First-principles data

r2SCAN+U+rVV10 gives bismuth gallium oxide (BiGaO₃) (Pbcm) a heat of formation of -1.73 eV/atom. r2SCAN gives Mn4Ir2Pd4Si (I4mm) a largest atomic magnetic moment of 3.94 Bohr magnetons, a net magnetization of 0.00 T, a spin polarization ratio at the Fermi energy (absolute value) of 0.00 % and a FM stabilisation energy against the most favourable competing order of -213.2 meV per magnetic atom. r2SCAN predicts that yttrium zirconium oxide (Y₂Zr₂O₇) (Cm) has a calculated density of 5.47 g/cm³ and a cohesive energy E_c of 7.39 eV/atom. r2SCANh predicts that Be₄Ga₂Ge₃SiN₁₀ (C2) has a heat of formation of -0.86 eV/atom. r2SCAN gives lutetium oxide (Lu₄O₅) (C2) a magnetization M of 0.00 μB/atom. r2SCAN predicts that LiSi₂N₃ (Cc) has a heat of formation of -1.23 eV/atom. r2SCAN gives intermetallic IrBeAl (I4mm) a volume per atom of 11.9 Å³/atom. r2SCAN gives TiAsH (P-6m2) a volume per atom of 11.7 Å³/atom.